wz-AlN:Mg,Mo with 12.5% Mg and 4.17% Mo as percentages of all cation sites, fully relaxed, single Al40Mg6Mo2N48 SQS / DFT-r2SCAN / longitudinal sound speed along c at open circuit: 9.88 km/s
Au_3 cluster on the clean α-Al2O3(0001) surface, not reacted with the substrate / r2SCAN+rVV10 (remark: this method missed its lab check; the flat form isn't level) / energy of the heaped or upright form less the flat-lying form: 0.34 eV
amorphous InGaZnO4 generated with a cooling rate of 3 K/ps, O atom (bonded to 1 In and 2 Ga; 2.95 Å from the defect) at an O vacancy (charge +2; the missing O was bonded to 2 In, 1 Ga and 1 Zn; nearest metals In at 2.4 Å, In at 2.5 Å, Zn at 2.5 Å, Ga at 2.9 Å and Ga at 3.4 Å) / DFT-r2SCAN (remark: not checked against measurements; a learned potential made the glass; without the cell's charged background, about 0.2 eV higher per unit of positive charge; with the core hole its sign may differ) / initial-state O 1s binding-energy shift (relative to its element's mean in the defect-free film): 0.33 eV / initial-state O 1s binding-energy shift (relative to the same atom without the defect): -0.13 eV
Ni(PF3)3* dissociation into Ni(PF3)2* and PF3* on the Ni/Si-terminated NiSi(111) surface / rev-vdW-DF2 (remark: this method missed its lab check; an earlier saddle may be higher) / activation barrier from the adsorbed reactant: 0.45 eV
Mo(110)-(2×1)-O (θ = 1/2, 3-fold hollow sites), F atom (in F5W; bonded to W, and to Mo of the surface; one of 2 alike) of the adsorbed product of the step WF6 → WF5* + F*, θ = 0.89 nm⁻² / PBEsol ΔSCF on r2SCAN+rVV10 geometries (remark: its lab check passed, but had no case like this; the product may have lower forms) / core-level F 1s binding energy (from the Fermi level, calibrated to one measured line): 684.46 eV
the reaction SiH* → H* + Si* on Ru(0001) / optB88-vdW//rev-vdW-DF2 (remark: not checked against measurements) / reaction energy (each species adsorbed separately): -0.18 eV
amorphous In-Ga-Zn-O (In:Ga:Zn = 1:3:2), O atom (bonded to 2 Ga and 1 Zn at 1.86 to 2.04 Å), quenched, defect-free, sample ID 4 / HSE06 on r2SCAN geometries (remark: such values missed their lab check; a learned potential made the glass) / quadrupole coupling C_Q of ¹⁷O: -6.34 MHz
2×1-reconstructed (100) face of silicon with one hydrogen atom chemisorbed on every dimer atom, band of the symmetric Si-Cl stretch of Cl bonded to Si (mixed with the motion of the slab's own bonds; Si-Si stretch of Si bonded to three Cl and Si; one mode per cell) at the reacting site after the step Si-H* + SiCl4 → Si-SiCl3* + HCl, simulation cell of 1.2 nm² / r2SCAN+rVV10 (remark: the product may have lower forms; less sure, as it couples to atoms that were held) / harmonic wavenumber: 393 cm-1 / harmonic wavenumber with D in place of H: 393 cm-1
gaseous ZnC12H29N3O, the monomer of Zn2(C10H24N3O)2(Et)2 (C10H24N3O has SMILES CN(C)CC([O-])(CN(C)C)CN(C)C), from the crystal with space group P-1, 1 formula unit per primitive cell / rev-vdW-DF2 / dipole moment: 3.52 D / lowest harmonic wavenumber: 36 cm-1
clean NiAl(110), O atom (bonded to C and Al, and to Al of the surface) of intact adsorbed AlMe2(OiPr), θ = 1.08 nm⁻² / r2SCAN+rVV10 / bond length O-C: 1.46 Å / bond length O-Al: 1.86 Å / bond length O-Al (to the surface): 1.84 Å / height above the adsorbate-free surface's top heavy atom: 2.1 Å
Mn + Zr system (two neutral atoms in free space), spin treatment: unrestricted, state: lowest found / scalar-relativistic r2SCAN / net number of unpaired spins (0.25 Å apart): 1 / net number of unpaired spins (0.3 Å apart): 3 / net number of unpaired spins (0.35 Å apart): 3 / net number of unpaired spins (0.4 Å apart): 3 / net number of unpaired spins (0.45 Å apart): 3 / net number of unpaired spins (0.5 Å apart): 1
amorphous In-Ga mixed oxide with a molar In-to-Ga ratio of 1:1, O atom (neighbours Ga at 1.90 Å (which has 4 O), Ga at 1.96 Å (4 O), In at 2.27 Å (5 O), In at 2.32 Å (5 O); 2.5 Å from the defect) at an O vacancy (charge +2; the missing O was bonded to 1 In and 2 Ga; nearest metals In at 2.1 Å, Ga at 2.2 Å, Ga at 2.3 Å, Ga at 2.7 Å and Ga at 3.2 Å) / LAK with a full core hole on r2SCAN geometries (remark: such values missed their lab check; a learned potential made the glass; includes a lasting rearrangement of the glass) / shift of the onset of the O K-edge absorption (relative to the same atom without the defect): 0.13 eV / shift of the centroid of the O K-edge absorption (relative to the same atom without the defect): -0.57 eV